Computed values

| formula | system | method | remark | result |
|---|---|---|---|---|
| Si2Cl6 adsorbed on bare α-quartz SiO2(0001), closed by siloxane bridges | coverage 0.70 per nm², intact | RPBE-D3//r2SCAN+rVV10 | not checked against measurements | energy of adsorption, negative when adsorption is favorable -0.44 eV |
| NH3 adsorbed on the bare a-Al2O3 surface (a = amorphous) | intact molecule, surface coverage 0.90 nm^-2 | rev-vdW-DF2//r2SCAN+rVV10 | not checked against measurements; one small patch, and a learned potential made the glass | energy of adsorption, negative when adsorption is favorable -1.49 eV |
| HfCl4 adsorbed on fluorinated anatase TiO2(101), with 5.2 terminal F and 5.2 bridging F per nm² | coverage 0.86 per nm², intact | HSE06-D3//r2SCAN+rVV10 | not checked against measurements | energy of adsorption, negative when adsorption is favorable -0.68 eV |
| C2H4 adsorbed on hydroxylated monoclinic HfO2(-111), with 2.3 terminal OH and 2.3 bridging OH per nm² | coverage 0.76 per nm², intact | ωB97M-V//r2SCAN+rVV10 | not checked against measurements | energy of adsorption, negative when adsorption is favorable -0.61 eV |
| NH3 adsorbed on Ru(0001) with a precoverage of 9.8 NH nm⁻² | 1.02 nm² surface supercell | r2SCAN+rVV10//rev-vdW-DF2 | the same calculation in rev-vdW-DF2 missed its lab check on clean surfaces; the layer rearranges into a higher form than its reference, and a lower one may exist | Ead (negative = bound) -0.71 eV; change in adsorption energy relative to the clean surface (positive = weaker binding) 0.59 eV |
| Hf(OEt)4 adsorbed on Si(100)-(2×1), with one OH and one H on each dimer, and every OH on the same side of the row | coverage 0.42 per nm², intact | rev-vdW-DF2//r2SCAN+rVV10 | not checked against measurements; partly dissociated, with a bond stretched by over 18%; counts from the monomer, though the vapour can be largely dimers; a bond of the surface opens | energy of adsorption, negative when adsorption is favorable -1.32 eV |
| CH2NH* on Mo(321) | - | r2SCAN+rVV10//rev-vdW-DF2 | the same calculation in rev-vdW-DF2 missed its lab check | Ead (negative = bound) -2.97 eV; E_form (ref. CH4(g), NH3(g), H2(g)) -0.28 eV |
| N2O on the 2×1 reconstructed Ge(100) surface terminated by one H per dimer atom | intact molecule, surface coverage 0.78 nm^-2 | HSE06-D3//r2SCAN+rVV10 | not checked against measurements | energy of adsorption, negative when adsorption is favorable -0.20 eV |
| Si2H6 adsorbed on bare Cu(111) | coverage 1.14 per nm², intact | RPBE | the same calculation in r2SCAN+rVV10 missed its lab check; partly dissociated, with a bond stretched by over 18%; at best metastable, as a reacted form is lower in r2SCAN+rVV10 | energy of adsorption, negative when adsorption is favorable -0.11 eV |
| BH3* on Rh(111) | - | RPBE//rev-vdW-DF2 | the same calculation in rev-vdW-DF2 missed its lab check | Ead (negative = bound) -2.04 eV |